DFT results

Task: estimate the DFT (r2SCAN) result for a-MoTaSi (atomic ratio Mo:Ta:Si = 52:26:22) (remark: a learned potential made the glass).
Answer: Kubo-Greenwood resistivity at 300 K 158 μΩ cm

Task: estimate the DFT (r2SCAN) result for amorphous Zr30Cu20Ni20Nb15Ti15 (remark: a learned potential made the glass).
Answer: Kubo-Greenwood resistivity at 300 K 167 μΩ cm

Q: What does DFT (r2SCAN) give for a-WSi (atomic ratio W:Si = 65:35) (remark: a learned potential made the glass)?
A: The Kubo-Greenwood resistivity at 300 K is 172 μΩ cm.

Task: estimate the DFT (r2SCAN) result for a-ZrCuTi (atomic ratio Zr:Cu:Ti = 39:33:28) (remark: a learned potential made the glass; some cells are partly ordered).
Answer: Kubo-Greenwood resistivity at 300 K 168 μΩ cm

Q: What does DFT (r2SCAN) give for amorphous W51Y20Zr17Al12 (remark: a learned potential made the glass)?
A: The Kubo-Greenwood resistivity at 300 K is 182 μΩ cm.

Q: What does DFT (r2SCAN) give for amorphous W76Si24 (remark: a learned potential made the glass)?
A: The Kubo-Greenwood resistivity at 300 K is 164 μΩ cm.

Q: What does DFT (r2SCAN) give for amorphous Ni50B33W17 (remark: a learned potential made the glass)?
A: The Kubo-Greenwood resistivity at 300 K is 168 μΩ cm.

Q: What does DFT (r2SCAN) give for amorphous Mo67Si33 (remark: a learned potential made the glass; some cells are partly ordered)?
A: The Kubo-Greenwood resistivity at 300 K is 160 μΩ cm.